Simulation summary

Compound & Case & Theory & Remark & Result \\
\hline
amorphous SiO2 with 4.1 OH per nm² & reaction [C4H9O3P]H* + Hf(NEtMe)4 → [C4H9O3P]Hf(NEtMe)3* + HNEtMe (Hf(NEtMe)4 = tetrakis(ethylmethylamido)hafnium) at a full inhibitor layer of butylphosphonic acid (bound by BuPO3H2 + OH* → PC4H10O3* + H2O; 3.4 per nm²), 1.45 nm² cell & optB88-vdW//r2SCAN+rVV10 & not checked against measurements; one patch of a glass that a learned potential made; the slab has a lower form; the top may be a constrained point on the way into the layer & E$_{TS}$ relative to the separated reactants -0.68 eV \\
amorphous HfO$_{2}$ surface with an OH density of 6.7 nm⁻² & reaction O-H* + Hf(NEtMe)4 → O-Hf(NEtMe)3* + HNEtMe (Hf(NEtMe)4 = tetrakis(ethylmethylamido)hafnium) at a full inhibitor layer of aniline (bound by aniline + OH* → C6H6N* + H2O; 4.2 per nm²), 1.19 nm² supercell & rev-vdW-DF2//r2SCAN+rVV10 & not checked against measurements; a surface atom is drawn up, over an unknown barrier; an unconfirmed saddle; one patch of a glass that a learned potential made & E$_{TS}$ relative to the separated reactants 1.55 eV; E$_{TS}$(inhibited) − E$_{TS}$(uninhibited), each at its best site 3.31 eV \\
bare ruthenium(0001) & reaction RuCp2 → C10H9Ru* + H* (by C-H scission; RuCp2 = bis(cyclopentadienyl)ruthenium) at a full inhibitor layer of pyridine (bound by pyridine → pyridine*; 2.5 per nm²), 1.57 nm² supercell & optB88-vdW//r2SCAN+rVV10 & not checked against measurements; the inhibitors move aside, over an unknown barrier & E$_{TS}$ relative to the separated reactants 0.53 eV; activation barrier from the adsorbed state 1.39 eV; E$_{TS}$(inhibited) − E$_{TS}$(uninhibited), each at its best site 2.09 eV; reaction energy before product desorption, relative to the separated reactants -0.27 eV \\
a-Si$_{3}$N$_{4}$ with 4.3 NH$_{2}$/nm² and 4.3 NH/nm² & reaction N-H* + MoO2Cl2 → N-MoO2Cl* + HCl at a full inhibitor layer of benzoic acid (bound by PhCOOH + NH2* → C7H5O2* + NH3; 4.3 per nm²), 1.16 nm² supercell & r2SCAN+rVV10 & not checked against measurements; an unconfirmed saddle; its edge-sharing tetrahedra may be unusually reactive; one patch of a glass that a learned potential made; the slab has a lower form & E$_{TS}$ relative to the separated reactants 1.89 eV; activation barrier from the adsorbed state 2.31 eV \\